Simulation summary

Calculations on TiFe₂Co₃ (Cmmm, no. 65) with r²SCAN yield an electron occupation of the 3d subshell per titanium atom of 3.0, a normalized first moment of the occupied Ti 3d projected density of states about EF of -2.52 eV, an electron occupation of the 3d subshell per iron atom of 6.6, a normalized first moment of the occupied Fe 3d projected density of states about EF of -3.62 eV, an electron occupation of the 3d subshell per cobalt atom of 7.8 and a normalized first moment of the occupied Co 3d projected density of states about EF of -2.84 eV.
Calculations on C₁₃H₁₃NO₃S (P1̄, no. 2) with r²SCAN+rVV10 yield an electron occupation of the 2p subshell per nitrogen atom of 4.0, a normalized first moment of the occupied N 2p projected density of states about the VBM of -5.36 eV, an electron occupation of the 3p subshell per sulfur atom of 1.5 and a normalized first moment of the occupied S 3p projected density of states about the VBM of -7.37 eV.